Calculated properties

orthorhombic RuLuSi3 in Cmmm, orthorhombic; r²SCAN; volume 17 Å3/atom